Calculated properties

monoclinic HfO2 [P21/c], Mg on Hf's site next to Ta on Hf's site, charge 0, spin 1/2, about C1 symmetry, nucleus: O with 3 Hf at 2.04 to 2.18 Å, 2.73 Å from the atom with the most spin; r2SCAN on HSE06 geometries (remark: this charge is never the stable one); quadrupole coupling eQVzz/h of ¹⁷O 1.22 MHz; net spin on the atom (in its Voronoi cell) 0.058 electrons
A-type lanthanum sesquioxide, Bi<sub>La</sub>, charge +1, spin 1/2, about C3v symmetry, nucleus: O with 5 La at 2.53 to 2.77 Å, 3.15 Å from the atom with the most spin, mean of 3 alike; r2SCAN on HSE06 geometries (remark: this charge is never the stable one); quadrupole coupling eQVzz/h of ¹⁷O -1.30 MHz; net spin on the atom (in its Voronoi cell) 0.077 electrons
monoclinic zirconium(IV) oxide [P2<sub>1</sub>/c], vanadium-on-Zr substitution, charge +2, spin 1/2, about C1 symmetry, nucleus: O with 1 V at 1.71 Å and 2 Zr at 2.28 to 2.45 Å, 2.6 Å from the atom with the most spin; r2SCAN on HSE06 geometries (remark: a lower, rearranged state exists); quadrupole coupling eQVzz/h of ¹⁷O -1.53 MHz; net spin on the atom (in its Voronoi cell) 0.023 electrons
alpha-quartz silicon(IV) oxide, Hf<sub>Si</sub>–Hf<sub>Si</sub> pair, charge -1, spin 1/2, about C1 symmetry, nucleus: O with 1 Si at 1.58 Å and 1 Hf at 1.95 Å, 3.7 Å from the atom with the most spin; r2SCAN on HSE06 geometries; quadrupole coupling eQVzz/h of ¹⁷O -2.77 MHz; net spin on the atom (in its Voronoi cell) 0.068 electrons
HfSiO<sub>4</sub> (hafnium(IV) silicate) [I4<sub>1</sub>/amd], N<sub>O</sub>–P<sub>Si</sub> pair, charge -1, spin 1/2, about C1 symmetry, nucleus: O with 1 Si at 1.61 Å and 2 Hf at 2.18 to 2.19 Å, 2.19 Å from the atom with the most spin, the higher in isotropic coupling's size of 2 such; r2SCAN on HSE06 geometries (remark: this charge is never the stable one; the sign means little, as η is near 1); quadrupole coupling eQVzz/h of ¹⁷O -2.54 MHz
monoclinic gallium sesquioxide, K<sub>Ga</sub>, charge -1, spin 1/2, on the Ga site with 6 O at a mean 2.00 Å, about C1 symmetry, nucleus: O with 3 Ga at 1.85 to 1.97 Å, 2.5 Å from the atom with the most spin; r2SCAN on HSE06 geometries (remark: this charge is never the stable one); quadrupole coupling eQVzz/h of ¹⁷O 2.73 MHz; net spin on the atom (in its Voronoi cell) 0.158 electrons
ZnO (zinc monoxide), Ir<sub>Zn</sub>, charge 0, spin 3/2, about C3v symmetry, nucleus: O with 3 Zn at 1.96 to 1.97 Å and 1 Ir at 2.13 Å, 2.13 Å from the atom with the most spin; r2SCAN on HSE06 geometries; quadrupole coupling eQVzz/h of ¹⁷O -1.64 MHz; net spin on the atom (in its Voronoi cell) 0.144 electrons
HfZrO4 [Pc], Sc on Hf's site next to Sc on Hf's site, polar orthorhombic phase, Hf and Zr in alternate (001) planes, charge -1, spin 1/2, about C1 symmetry, nucleus: O with 1 Hf at 2.02 Å, 1 Zr at 2.12 Å and 1 Sc at 2.16 Å, 2.68 Å from the atom with the most spin; hybrid DFT (HSE06) (remark: this charge is never the stable one; the sign means little, as η is near 1); quadrupole coupling eQVzz/h of ¹⁷O 0.92 MHz; field-gradient asymmetry η 0.97
rutile SnO2 [P42/mnm], Hg on Sn's site, charge +1, spin 1/2, about C2h symmetry, nucleus: O with 1 Hg at 2.05 Å and 2 Sn at 2.09 to 2.13 Å, 2.65 Å from the atom with the most spin, mean of 2 alike; PBEsol on HSE06 geometries (remark: the sign means little, as η is near 1); quadrupole coupling eQVzz/h of ¹⁷O -9.82 MHz
rutile titanium(IV) oxide [P4<sub>2</sub>/mnm], F<sub>O</sub>–F<sub>O</sub> pair, charge +1, spin 1/2, about C1 symmetry, nucleus: O with 3 Ti at 1.88 to 2.03 Å, 2.03 Å from the atom with the most spin; PBEsol on HSE06 geometries (remark: this charge is never the stable one; the sign means little, as η is near 1); quadrupole coupling eQVzz/h of ¹⁷O 0.89 MHz
tetragonal strontium titanium trioxide, Ir<sub>Ti</sub>, charge +1, spin 1, about C1 symmetry, nucleus: O with 1 Ir at 1.89 Å, 1 Ti at 2.11 Å and 3 Sr at 2.68 to 2.79 Å, 1.89 Å from the atom with the most spin; r2SCAN on HSE06 geometries (remark: some of the distortion may be the host's own); quadrupole coupling eQVzz/h of ¹⁷O -3.86 MHz; net spin on the atom (in its Voronoi cell) 0.264 electrons
MgO (magnesium monoxide), B<sub>Mg</sub>–Ti<sub>Mg</sub> pair, charge 0, spin 3/2, about C1 symmetry, nucleus: O with 4 Mg at 1.97 to 2.08 Å and 1 Ti at 2.08 Å, 2.08 Å from the atom with the most spin; r2SCAN on HSE06 geometries (remark: a state with opposed spins is lower; the ground state is unsure); quadrupole coupling eQVzz/h of ¹⁷O 2.15 MHz; net spin on the atom (in its Voronoi cell) 0.069 electrons